| crystal | case | functional | remark | result |
|---|---|---|---|---|
| O interstitial close to the Si(001)/HfO$_2$ interface | 0.6 Å into the Si from interface 2, the lower (001) face of Si against HfO2, bonded to 2 Si at charge 0, bonded to 1 Hf + 1 Si at charge -2, Fermi level at the VBM of Si, against O2 molecules | HISS | one site in one model; includes a wider rearrangement of the stack; its rebonding leaves an atom further out short of a bond; the defect moves or rebonds away from this site; its depth differs with its charge; not checked against measurements | E$_f$ (q = -1) -2.21 eV |
| incoming Si atom adsorbed on Rh(211) with 3.7 Si per nm² already on the surface | cell cross-section 1.07 nm^2 | rev-vdW-DF2 | this method missed its lab check on clean surfaces | E$_f$ (vs. SiH$_4$(g), H$_2$(g)) -1.83 eV; adsorption energy relative to that on the clean surface (positive = destabilized) 0.63 eV |
| an O vacancy near the interface of amorphous Al2O3 on β-Ga2O3(-201) | 3.7 Å into the amorphous Al2O3 from interface 1, at a site bonded to 3 Al, Fermi level at the VBM of β-Ga2O3, against O2 molecules | r²SCAN | one site in one model; not checked against measurements | E$_f$ (q = +1) 3.74 eV; E$_f$ (q = 0) 7.02 eV |
| hfac adsorbed on Al/Cu-terminated θ-CuAl2(101) | hfac: hexafluoroacetylacetonate | rev-vdW-DF2 | this method missed its lab check; the surface itself rearranges | formation energy with H$_2$O(g), CH$_4$(g), HF(g) and H$_2$(g) as reference species 7.54 eV |
| F on O's site in amorphous In-Ga-Zn oxide (In:Ga:Zn = 1:4:1) | at an O site originally bonded to Ga at 1.87 Å, Ga at 2.10 Å, In at 2.18 Å, Fermi level at the conduction band minimum, against ½F2 and ½O2 | DD-PBE0 | a learned potential made the glass; not checked against measurements; one site in one model | E$_f$ (q = +1) -1.21 eV |
| Hf(HF)(NH)F adsorbed on Hf/N-terminated HfN(100) | - | rev-vdW-DF2 | this method missed its lab check; some starts fell apart, so it may be short-lived | ΔE$_{form}$ (ref. Hf(s), HF(g), NH$_3$(g), H$_2$(g)) -3.84 eV |
| fluorine interstitial (F_i) in amorphous Ga-Zn oxide with Ga:Zn = 5:1 | site where it relaxes to a fluoride ion in the -1 charge state, F coordinated to Ga (1.96 Å) and Zn (2.23 Å), Fermi level at the CBM, relative to ½F$_2$ | r²SCAN | a learned potential made the glass; not checked against measurements; one site in one model | E$_f$ (q = -1) -3.81 eV |
| OOH adsorbed on Ru(0001) precovered with 5.9 CH3 per nm² | 1.02 nm² cell | optB88-vdW//rev-vdW-DF2 | the same calculation in rev-vdW-DF2 missed its lab check on clean surfaces; an adsorbed state may be short-lived | E$_f$ (vs. H$_2$O(g), H$_2$(g)) 2.86 eV |
| CHCNH adsorbate on the Co/Si-terminated CoSi$_2$(110) facet | - | optB88-vdW//rev-vdW-DF2 | the same calculation in rev-vdW-DF2 missed its lab check | reaction energy to form it from the gases CH$_4$, NH$_3$ and H$_2$ 2.87 eV |
| interstitial O near the interface of amorphous Al2O3 on amorphous In3GaZn2O8 | 2.4 Å into the amorphous In3GaZn2O8 from interface 1, bonded to 2 Ga + 1 O at charge +2, bonded to 2 Ga + 1 Zn at charge -2, Fermi level at the VBM of amorphous In3GaZn2O8, against O2 molecules | HISS | one site in one model; not converged with the cell's size; its depth differs with its charge; not checked against measurements | E$_f$ (q = -2) 5.33 eV |
| interstitial Cl near the interface of HfO2/SiO2 on Si(001) (model 2) | 1.7 Å into the amorphous SiO2 from interface 4, the lower (001) face of Si against SiO2, bonded to 1 Si at charge +1, bonded to 1 Hf + 1 Si at charge -1, Fermi level at the VBM of Si, against Cl2 molecules | r²SCAN | one site in one model; its rebonding leaves an atom further out short of a bond; not checked against measurements | E$_f$ (q = 0) -0.91 eV |
| CH$_3$CH$_2$C on Al-terminated Ni$_2$Al$_3$(10$\bar{1}$1) | - | rev-vdW-DF2 | this method missed its lab check | E$_f$ (vs. CH$_4$(g), H$_2$(g)) 1.47 eV |
| Ga vacancy near the SiO$_2$/GaN interface, polar faces | 1.2 Å into the GaN from interface 2, the N face, (000-1), of GaN against SiO2, at a site bonded to 4 N, Fermi level at the VBM of GaN, against α-Ga | HISS | one site in one model; the defect moves or rebonds away from this site; not converged with the cell's size; an unsure charge correction; a hybrid's energy for a metal is a doubtful reference; not checked against measurements | E$_f$ (q = -3) 13.14 eV |
| H* on Ni/Si-terminated NiSi(111) with 5.2 CH$_3$* per nm² | cell cross-section 1.16 nm^2 | RPBE//rev-vdW-DF2 | the same calculation in rev-vdW-DF2 missed its lab check on clean surfaces | formation energy w.r.t. H$_2$ gas 0.16 eV; adsorption energy relative to that on the clean surface (positive = destabilized) 0.69 eV |
| near-interface V_Ge in a SiO$_2$/Si$_{0.75}$Ge$_{0.25}$(110) stack (Si$_{0.75}$Ge$_{0.25}$ strained to the Si lattice) | E$_F$ at the VBM of Si$_{0.75}$Ge$_{0.25}$, vs. Ge, 4.8 Å into the Si$_{0.75}$Ge$_{0.25}$ from interface 1, site bonded to 1 Ge + 3 Si | r²SCAN | one site in one model; a nearby site is lower; a lower state of another sort isn't counted; not checked against measurements | E$_f$ (q = 0) 3.35 eV |
| N on O's site near the interface of Al2O3 on Al0.25Ga0.75N(0001) | 1.7 Å into the amorphous Al2O3 from interface 2, the N face, (000-1), of Al0.25Ga0.75N against Al2O3, at a site bonded to 3 Al, Fermi level at the VBM of Al0.25Ga0.75N, against N2 molecules and O2 molecules | HISS | one site in one model; the defect moves or rebonds away from this site; not checked against measurements | E$_f$ (q = -1) 7.07 eV |